First-principles data

formula  symmetry  system  functional  remark  net moment [μB per atom]  observed
orthorhombic Au1 Co1 In1  Imma  -  r2SCAN meta-GGA  -  0.50  -
CoNi  Pnma  (100) surface, 8.5 Å film  rev-vdW-DF2  -  1.19  -
rhombohedral Al1 Co1 F6  R-3  (10-10)-oriented surface, 4.3 Å film  DFT (PBEsol)  -  0.50  -
rhombohedral Al1 Cr1 F6  R-3  (11-20)-oriented surface, 12.4 Å film  r2SCAN+rVV10  -  0.38  -
MnFe2PdNi2  P4/mmm  -  HSE06 hybrid DFT  -  2.06  -
hexagonal Fe1 Pt3  P63/mmc  -  HSE06 hybrid DFT  -  1.31  Fe1 Pt3 (disordered, Fm-3m): saturation moment per atom = 1 μB (disordered by plastic deformation, 24.9 at.% Fe)
rhombohedral Cr1 Se8 V3  R-3m  sheet, 1 layer  HSE03  doubtful: the cells may be in different spin or electronic states, so their differences needn't come from the stated change  0.46  -
B2 GdCu  -  (110)-oriented surface, 12.2 Å film  r2SCAN meta-GGA  doubtful  3.80  -
tetragonal Cu1 Gd1 O1 Se1  P4/nmm  (100)-oriented surface, 3.9 Å film  LDA+U+SOC  -  1.74  -
triclinic F12 Ni1 V2  P-1  sheet, 1 layer  LDA+U  -  0.13  -
tetragonal Cu4 Mn1 Te4  I-42m  (001)-oriented surface, 5.9 Å film  r2SCAN meta-GGA  -  0.41  -
monoclinic Cu1 O7 P2 Zn1  C2/c  -  mBJ  -  0.09  -
Pt5Ni4Cu  P4/mmm  (110) surface, 5.7 Å film  DFT-LDA  -  0.40  -
UOS  P4/nmm  (100) surface, 7.5 Å film  DFT (PBEsol)  -  0.67  -
ScMnSi  P4/nmm  -  DFT (PBEsol)  -  0.66  -
orthorhombic Co3 Ir3 La2 Rh4  Imm2  -  r2SCAN meta-GGA  -  0.54  -
monoclinic Co1 Mn2 O6  C2/m  sheet, 1 layer  HSE06+D3(BJ)  not the ground state  0.78  -
As2 Ca1 Co4  -  (100) film, about 14 Å thick (on the ordered crystal's own axes)  HSE06 hybrid DFT  -  0.94  -
tetragonal Bi2 Fe1  I4/mcm  (101)-oriented surface, 4.4 Å film  HSE12  -  1.06  -
orthorhombic V1 W1  Cmmm  (100)-oriented surface, 10.7 Å film  DFT (PBEsol)  -  0.30  -
orthorhombic Co2 Fe3 Mn1  Cmmm  (010)-oriented surface, 17.9 Å film  HSE06 hybrid DFT  -  2.61  -
zircon-type TmVO4  -  (100)-oriented surface, 7.1 Å film  DFT (PBEsol)  -  0.33  -
trigonal Co1 O6 Pb1 Ru1  P312  -  HSE06 hybrid DFT  -  0.14  -
monoclinic Co3 Cu3 Ni5  Cm  -  r2SCAN meta-GGA  -  0.79  -